First-principles data

PdNi3 in C2/m, spin-polarized, FM; LDA; density of states within about 0.2 eV of the Fermi level: 1.723 states/eV per atom; mean Fermi velocity: 2.304 10⁵ m/s; spin polarisation near the Fermi level: -77.67 %; largest spin moment on one atom: 0.665 μB
Co2Ag2Ir3 in Cm, under biaxial strain of +1.6% in the (001) plane, other dimensions fixed; HSE06 (remark: doubtful: the cell isn't fully relaxed); density of states within about 0.2 eV of the Fermi level: 0.361 states/eV per atom; spin polarisation near the Fermi level: 6.30 %; largest spin moment on one atom: 2.417 μB; energy relative to the unstrained cell: 2.756 meV/atom; mean in-plane stress, positive in tension: 5.812 GPa
rock-salt indium monoantimonide; PBEsol; density of states within about 0.2 eV of the Fermi level: 0.614 states/eV per atom; mean Fermi velocity: 10.24 10⁵ m/s
Rh2AgCu3 in P4/mmm; r2SCAN; density of states within about 0.2 eV of the Fermi level: 0.810 states/eV per atom; spin polarisation near the Fermi level: -47.25 %; shear modulus (Hill average): 51.18 GPa; Young's modulus (Hill average): 139.7 GPa; elastic constant C11: 242.9 GPa; elastic constant C12: 124.3 GPa
PbHg4S3Se2 in C2/m; r2SCAN; density of states within about 0.2 eV of the Fermi level: 0.105 states/eV per atom
Pt2CuZn in Pmmm; PBEsol; density of states within about 0.2 eV of the Fermi level: 0.357 states/eV per atom; mean Fermi velocity: 7.149 10⁵ m/s; shear modulus (Hill average): 69.54 GPa; Young's modulus (Hill average): 188.2 GPa; energy relative to the I4/mmm structure: 7.03 meV/atom; Poisson's ratio (Hill average): 0.354
Sc3Ir2Zn in P4/mmm, fixed Sc3Co2Zn cell; r²SCAN-L; density of states within about 0.2 eV of the Fermi level: 0.330 states/eV per atom
PrNi5 in P6/mmm; MGGAC (remark: doubtful: the cells may differ in a second way, such as a distortion that only some of them made, so their differences needn't come from the stated change); density of states within about 0.2 eV of the Fermi level: 0.700 states/eV per atom
Mg2ScAs2 in P-3m1, -3% equibiaxial strain in (10-10); SG4; density of states within about 0.2 eV of the Fermi level: 0.434 states/eV per atom
MnFeZrGe2 in I-4m2; mTASK; density of states within about 0.2 eV of the Fermi level: 0.359 states/eV per atom; spin polarisation near the Fermi level: -32.65 %; largest spin moment on one atom: 3.528 μB
PrAgAl3 in I4mm, under biaxial strain of +1.5% in the (100) plane, other dimensions fixed; r2SCAN; density of states within about 0.2 eV of the Fermi level: 0.861 states/eV per atom; spin polarisation near the Fermi level: 59.93 %; largest spin moment on one atom: 2.100 μB; energy relative to the unstrained cell: -3.767 meV/atom; mean in-plane stress, positive in tension: 2.294 GPa
Ca2Pd3AgSn4 in P-4m2, fixed Ca2Pd3AgGa4 cell; r2SCAN (remark: doubtful: the k-mesh, or the interpolation on it, may be too coarse); density of states within about 0.2 eV of the Fermi level: 0.397 states/eV per atom
AgAu2InSn2 in P-4m2; HSE06; density of states within about 0.2 eV of the Fermi level: 0.265 states/eV per atom
Ge3Te4 in R-3m; vdW-DF-cx; density of states within about 0.2 eV of the Fermi level: 0.532 states/eV per atom
InBN2 in P-3m1; r2SCAN (remark: doubtful: it relaxed to a cell whose proportions differ from the given one's by over 8%); density of states within about 0.2 eV of the Fermi level: 0.319 states/eV per atom
Sr2FeZnO6 in Fm-3m; LDA; density of states within about 0.2 eV of the Fermi level: 0.476 states/eV per atom; spin polarisation near the Fermi level: -73.49 %; largest spin moment on one atom: 2.157 μB
Sc3InO in Pm-3m, under uniaxial strain of +1.5% in the [111] direction; PBEsol; density of states within about 0.2 eV of the Fermi level: 0.645 states/eV per atom; energy relative to the unstrained cell: 1.996 meV/atom; uniaxial stress, positive in tension: 2.560 GPa
ScNiZnAl in F-43m; HSE12; density of states within about 0.2 eV of the Fermi level: 0.304 states/eV per atom; mean Fermi velocity: 6.341 10⁵ m/s; shear modulus (Hill average): 50.85 GPa; Young's modulus (Hill average): 132.9 GPa; elastic constant C11: 157.3 GPa; elastic constant C12: 92.99 GPa
PdCu4In in F-43m; LDA; density of states within about 0.2 eV of the Fermi level: 0.319 states/eV per atom
Sn3Te4 in R-3m, fixed Pt3Te4 cell; rVV10; density of states within about 0.2 eV of the Fermi level: 0.387 states/eV per atom
Pt5GaAs in P4/mmm; PBEsol; density of states within about 0.2 eV of the Fermi level: 0.162 states/eV per atom; shear modulus (Hill average): 70.12 GPa; Young's modulus (Hill average): 190.7 GPa; elastic constant C11: 294.9 GPa; elastic constant C12: 203.7 GPa; elastic constant C13: 190.8 GPa
ScRu2BP in Cmcm, fixed YRu2BP cell; HSE06; density of states within about 0.2 eV of the Fermi level: 0.372 states/eV per atom
ScGe2 in Cmcm; v2-sregTM; density of states within about 0.2 eV of the Fermi level: 0.394 states/eV per atom
BePb4S5 in R-3m; r2SCAN; density of states within about 0.2 eV of the Fermi level: 0.015 states/eV per atom